First-principles data

With DFT (r2SCAN), we obtain for Ga2Zn2Mg2La (R-3m) a ħω_p (intraband, unscreened) of 3.88 eV, a minimum unscreened ħω_p over polarizations of 3.05 eV, a first (lowest) plasmon energy of 12.89 eV, a solar absorptance of an opaque sample of 44 %, a visible light transmission (VLT) through a 10 nm film of 15 % and a hyperbolic window width of 0.00 eV. Calculations on Rh2Sr3Ge7 (Cmmm) with DFT (r2SCAN) yield a ħω_p (intraband, unscreened) of 3.97 eV, a minimum unscreened ħω_p over polarizations of 2.13 eV, a first (lowest) plasmon energy of 13.66 eV, a plasmonic quality factor −ε1/ε2 at 633 nm of 0.45, a solar absorptance of an opaque sample of 38 % and a visible light transmission (VLT) through a 10 nm film of 32 %. Calculations on AlTi2 (P6_3/mmc) with DFT (r2SCAN) yield a ħω_p (intraband, unscreened) of 3.20 eV, a minimum unscreened ħω_p over polarizations of 2.86 eV, a first (lowest) plasmon energy of 16.55 eV, a solar absorptance of an opaque sample of 46 %, a visible light transmission (VLT) through a 10 nm film of 21 % and a hyperbolic window width of 0.00 eV. With DFT (r2SCAN), we obtain for Ti5WC5 (C2/m) a ħω_p (intraband, unscreened) of 3.76 eV, a minimum unscreened ħω_p over polarizations of 3.35 eV, a first (lowest) plasmon energy of 22.84 eV, a plasmonic quality factor −ε1/ε2 at 633 nm of 0.03, a solar absorptance of an opaque sample of 46 % and a visible light transmission (VLT) through a 10 nm film of 30 %. With DFT (r2SCAN), we obtain for FeNi3Pt4 (I4/mmm) a ħω_p (intraband, unscreened) of 6.11 eV, a minimum unscreened ħω_p over polarizations of 5.53 eV, a plasmonic quality factor −ε1/ε2 at 633 nm of 0.35, a solar absorptance of an opaque sample of 30 %, a visible light transmission (VLT) through a 10 nm film of 15 % and a hyperbolic window width of 0.00 eV. With r²SCAN+rVV10, we obtain for Mo6AgTe6 (C2/m) a ħω_p (intraband, unscreened) of 1.40 eV, a minimum unscreened ħω_p over polarizations of 0.69 eV, a first (lowest) plasmon energy of 16.92 eV, an onset of interband transitions of 0.41 eV, a solar absorptance of an opaque sample of 57 % and a visible light transmission (VLT) through a 10 nm film of 26 %. Calculations on RhNiTa (P6_3/mmc) with DFT (r2SCAN) yield a ħω_p (intraband, unscreened) of 2.89 eV, a minimum unscreened ħω_p over polarizations of 2.80 eV, a first (lowest) plasmon energy of 15.57 eV, a solar absorptance of an opaque sample of 44 %, a visible light transmission (VLT) through a 10 nm film of 22 % and a hyperbolic window width of 0.00 eV. Calculations on Y2ZnB2 (Cmmm) with DFT (r2SCAN) yield a ħω_p (intraband, unscreened) of 4.66 eV, a minimum unscreened ħω_p over polarizations of 3.52 eV, a first (lowest) plasmon energy of 15.34 eV, a solar absorptance of an opaque sample of 49 %, a visible light transmission (VLT) through a 10 nm film of 33 % and a hyperbolic window width of 0.00 eV.